DFT results

Formula & Symmetry & System & Theory & Volumetric change [%] \\
\hline
XeF2 & I4/mmm & at 4 GPa & HSE06+D3 & -20.39 \\